Computed values

When LiMnN (space group P4/nmm) is calculated with r²SCAN, the magnetic energy difference ΔE = E_other − EFM (lowest-energy other order) is -733 meV per magnetic atom. We ran r²SCAN on GdNbC2 (space group P63/mmc) and found that its magnetic energy difference ΔE = E_other − EFM (lowest-energy other order) is 19 meV per magnetic atom.